Computed values

compound	symmetry	case	theory	result	experimental value
wurtzite AlN	-	ε$_{biax}$ = +1.5% in the (0001) plane	r2SCAN+D3(BJ)	static permittivity 8.4	unstrained AlN (wurtzite, P63mc): static permittivity = 9 (at 1 MHz)
trigonal Te	P3$_1$21, #152	under 3 GPa pressure	PBE+D3(BJ)	lattice constant a 4.162 Å; lattice constant c 5.948 Å; density 7.125 g/cm³; mean distance to the nearest neighbour 2.938 Å; shortest distance from Te to its first shell of neighbours 2.938 Å; longest distance from Te to its first shell of neighbours 2.938 Å	Te (hexagonal (trigonal symmetry), P3121) at ambient pressure: density = 6.24 g/cm³ (298 K); Te (trigonal, P3121) at ambient pressure: a = 4.457, c = 5.929 Å (300 K)
Pb$_2$C	Imm2, #44	under 4 GPa pressure	DFT-PBEsol	lattice constant a 3.636 Å; density 10.38 g/cm³; mean distance to the nearest neighbour 2.388 Å; mean distance from the C site to its 4 nearest neighbours 2.281 Å	-
ZrHfSi2	P21/m	-	DFT (r2SCAN)	volume 17.3 Å³ per atom	-
SnGeTe$_2$	R$\bar{3}$m, #166	-	hybrid DFT (HSE06)	calculated band gap 0.34 eV	-
VNiAsO$_6$	Cc, #9	-	SevenNet-l3i5 (machine-learned potential)	lowest optical phonon at the zone centre (negative if imaginary) 60.07 cm⁻¹	-
Sn3N4	I-43d	-	PET-MAD-S 1.6 (machine-learned potential)	volume 15.0 Å³ per atom	-
Sn$_6$S$_3$Se$_2$Te	P4/mmm, #123	using the Pb$_6$S$_3$Se$_2$Te cell parameters	DFT-PBE	mean distance to the nearest neighbour 3.018 Å; mean distance from the Sn site to its 6 nearest neighbours 3.092 Å	-